Simulation summary

Be ZIF with Br at position 2 and H at 4 and 5 | Our DFT code (PBE-D3) | real part of the refractive index 1.462 | static relative permittivity 2.33 | largest cavity diameter 8.79 Å
cubic Ga1 Pt2 (111) (Fm-3m, No. 225) | DFT-PBE | surface formation energy 1.3 J m-2
TlCaI3 (Cmcm) | r²SCAN+rVV10 | density ρ 5.33 g cm⁻³ | cohesive energy of the solid 3.19 eV/atom
SmLu2Pd2 (R-3) | DFT (r2SCAN) (remark: 4f moments left out) | net spin moment 0.0 μB/atom
hexagonal Ca1 La1 Si1 (P63/mmc, No. 194) | DFT (r2SCAN) | net spin moment 0.0 μB/atom
rhombohedral Co1 O7 V2 (R-3, No. 148) | r²SCAN+U | calculated VBM–CBM gap 1.6 eV
Ge in Si(001) at −4% strain under Bi at Δμ = −0.48 eV | DFT (r2SCAN) | clearing chemical potential -0.837 eV | mean surface stress -1.74 N/m | separation from the nearest phase boundary 0.075 eV | segregation energy (E_segr) -0.0891 eV
tetragonal gallium antimonate (I41md, No. 109) | r²SCAN+rVV10 | enthalpy of formation -1.9 eV/atom
RbLaPt4 (P-3m1) | r²SCAN+rVV10 | density ρ 13.71 g cm⁻³ | formation energy with respect to competing phases 105 meV/atom | cohesive energy of the solid 5.56 eV/atom | total DOS at the Fermi energy 0.39 per eV per atom
ThCr2Si2-type SrPd2Sb2 (103) | r²SCAN+rVV10 | work function Φ 3.9 eV
tetragonal Np1 O1 Se1 (P4/nmm, No. 129) | the Hubbard-I limit (on PBEsol, with multiplets scaled as the lanthanides' are) | Hubbard-I f-ion valence 4 | Hubbard-I excitation energy for fⁿ → fⁿ⁺¹ + valence-band hole 0.7 eV
CsSbO3 (R-3) | r²SCAN+rVV10 | density ρ 5.43 g cm⁻³ | formation energy with respect to competing phases 0 meV/atom | cohesive energy of the solid 4.19 eV/atom
rhombohedral Ba2 La1 Nb1 O6 (R-3, No. 148) | DFT (r2SCAN) | net spin moment 0.0 μB/atom
crystal of GaN grown under hydrogen at 10^−2 bar, anion share 1 and a temperature of 750 °C, with magnesium doping of 10^15 per cm³ | VASP (PBEsol with hybrid band edges) (remark: hydrogen from H2 or its compound with the anion, whichever gives it the lower chemical potential) | acceptor ionization energy 0.529 eV
10^20.7 cm⁻³ Na-doped CdTe from growth at 600 °C and anion share 1 | VASP (PBEsol) | log₁₀ of the hole density in cm⁻³ 19.12
orthorhombic Ag1 Ba2 Rh1 (Amm2, No. 38) | DFT (r2SCAN) | volume per atom 32 Å³/atom